DFT results

At the RPBE level, an interstitial carbon atom neighboring an aluminum monovacancy ($\mathrm{C_{i}}$–$\mathrm{v_{Al}}$) in intermetallic Al$_3$V in I4/mmm, no. 139 (vacancy on the 4d Al site of the D0₂₂ structure) (remark: not checked against measurements) shows a formation energy relative to that of C's most stable site (extreme Al-rich limit, where a native defect costs no energy) of 1.52 eV, a formation energy relative to that of C's most stable site (extreme V-rich limit, where a native defect costs no energy) of 0.83 eV and a formation energy relative to that of C's most stable site (chemical potentials midway between their two extremes) of 1.18 eV.
According to r2SCAN+rVV10, a short-circuited TaC(111)/Hf$_{0.5}$Zr$_{0.5}$O$_2$(001)/TaC(111) capacitor with a polar Pca2_1 film and C-terminated electrodes (8 cation planes thick, ordered alloy, rock-salt TaC strained to fit the film, single domain, polarization counted from cubic fluorite) (remark: this method missed its lab check; an electrode reconstructed; an interface reacted; includes any change in the interface's bonding) has a change in the electron barrier on polarization switching (pointing away from the electrode minus toward it) of -0.54 eV and an effective screening length of -0.039 Å.